* SnMg3Pb2S6 [P3m1]: HSE06 hybrid DFT average volume per atom 21.6 Å3/atom
* CoB2 [Pmmn]: SevenNet-l3i5 (machine-learned potential) (remark: doubtful: it relaxed to a cell whose proportions differ from the given one's by over 8%) enthalpy of formation -0.28 eV atom⁻¹
* Mn2CrI6 [C2/m], (001) plane strained biaxially by +0.5%: rev-vdW-DF2 magnetic moment 1.55 μB per atom
* V4Ta3 [I4/mmm]: MACE-MPA-0 (machine-learned potential) c44 20.92 GPa, ν_VRH 0.408, longitudinal acoustic velocity (polycrystalline average) 4.380 km/s, polycrystalline transverse sound velocity 1.730 km/s, θ_D from elastic constants 234.4 K